We ran PBE+D3(BJ) on monoclinic HfSnS2Se2 (space group P2/m) and found that its avg. interlayer spacing is 5.910 Å. We ran PBEsol on InGa3PSb3 (space group Pm) and found that its formation energy from the elements is -0.1 eV per atom. When an isolated sheet of hexagonal niobium(IV) selenide (space group P63/mmc) (2-layer slab) is calculated with PBE+D3(BJ), the nearest-neighbor distance averaged over all atoms is 2.592 Å, the separation of the outermost nuclei along the surface normal is 9.500 Å and the avg. interlayer spacing is 6.124 Å. When monoclinic Co2NiSn2S2 (space group C2/m) is calculated with PBEsol, the formation energy from the elements is -0.4 eV per atom.